Task: estimate the r²SCAN+rVV10 result for cubic TbHg (110)/fluorite CaF2 (110).
Answer: d_min (film–substrate) 2.43 Å and interface dipole 2.79 eV

Q: What does r²SCAN+rVV10 give for cubic ZrC (100)/cubic CdSe (110)?
A: The d_min (film–substrate) is 2.32 Å and the interface dipole is -0.96 eV.

Task: estimate the r²SCAN+rVV10 result for cubic LaH2 (110)/SiO2 (100) [P41212].
Answer: d_min (film–substrate) 2.45 Å and interface dipole -4.19 eV

Task: estimate the r²SCAN+rVV10 result for fcc Au (111)/trigonal La2O3 (0001).
Answer: d_min (film–substrate) 2.40 Å and interface dipole 1.17 eV

Q: What does r²SCAN+rVV10 give for Pnma IrSi(101) on R-3c LaAlO3(11-20)?
A: The d_min (film–substrate) is 1.69 Å and the interface dipole is 1.74 eV.

Task: estimate the r²SCAN+rVV10 result for cubic LaPt2 (110)/orthorhombic YF3 (010).
Answer: d_min (film–substrate) 2.35 Å and interface dipole 0.14 eV

Q: What does r²SCAN+rVV10 give for B2 PrMg (100)/tetragonal BaTiO3 (100)?
A: The d_min (film–substrate) is 2.53 Å and the interface dipole is -1.68 eV.

Q: What does r²SCAN+rVV10 give for orthorhombic HfTe5 (010)/M'-GdTaO4 (010)?
A: The d_min (film–substrate) is 3.20 Å and the interface dipole is -0.40 eV.

Task: estimate the r²SCAN+rVV10 result for L10 NbIr (110)/tetragonal HfO2 (001).
Answer: d_min (film–substrate) 2.03 Å and interface dipole 0.73 eV

Q: What does r²SCAN+rVV10 give for orthorhombic Ta5B6 (010)/rhombohedral BaTiF6 (10-10)?
A: The d_min (film–substrate) is 2.10 Å.

Q: What does r²SCAN+rVV10 give for monoclinic TaSe3 (001)/orthorhombic Ag2SeO4 (011)?
A: The d_min (film–substrate) is 2.55 Å and the interface dipole is -0.49 eV.

Q: What does r²SCAN+rVV10 give for cubic LuMg (100)/tetragonal ZrO2 (001)?
A: The d_min (film–substrate) is 2.21 Å and the interface dipole is -0.86 eV.

Task: estimate the r²SCAN+rVV10 result for Pnma NiSi(111) on Immm RbO(011).
Answer: d_min (film–substrate) 1.88 Å and interface dipole 3.05 eV

Q: What does r²SCAN+rVV10 give for Pbcn W2C(010) on Cmce KO(111)?
A: The d_min (film–substrate) is 1.95 Å and the interface dipole is 3.06 eV.

Q: What does r²SCAN+rVV10 give for Pnnm Pd2B(110) on P-3m1 SrMg2N2(0001)?
A: The d_min (film–substrate) is 2.15 Å and the interface dipole is 1.19 eV.

Task: estimate the r²SCAN+rVV10 result for tetragonal FePd (100)/orthorhombic Co2Si (101).
Answer: d_min (film–substrate) 2.29 Å and contact potential V_c -1.04 eV

Q: What does r²SCAN+rVV10 give for cubic TiIr3 (100)/triclinic CaGe2O5 (010)?
A: The d_min (film–substrate) is 1.93 Å and the interface dipole is 0.09 eV.

Q: What does r²SCAN+rVV10 give for Pnma Cr3C2(001) on C2/c Li3TaO4(001)?
A: The d_min (film–substrate) is 2.02 Å and the interface dipole is 1.89 eV.

Q: What does r²SCAN+rVV10 give for fcc Pt (111)/tetragonal TeO2 (101)?
A: The d_min (film–substrate) is 2.09 Å and the interface dipole is 0.93 eV.

Task: estimate the r²SCAN+rVV10 result for Im-3m W(111) on R-3m SnSb2Te4(0001).
Answer: d_min (film–substrate) 2.74 Å and interface dipole 0.07 eV

Q: What does r²SCAN+rVV10 give for Fd-3m TiW(100) [bcc (100)] on Pnma Sr3GeO(010)?
A: The d_min (film–substrate) is 1.84 Å.

Q: What does r²SCAN+rVV10 give for hexagonal PtSn (10-10)/cubic Rb2Se (110)?
A: The d_min (film–substrate) is 2.60 Å and the interface dipole is 1.98 eV.

Task: estimate the r²SCAN+rVV10 result for cubic LaZn (110)/chalcopyrite CaGeN2 (110).
Answer: d_min (film–substrate) 2.01 Å and interface dipole 0.13 eV

Task: estimate the r²SCAN+rVV10 result for CrB-type TaB (010)/hexagonal InGaO3 (10-10).
Answer: d_min (film–substrate) 2.24 Å and interface dipole 0.28 eV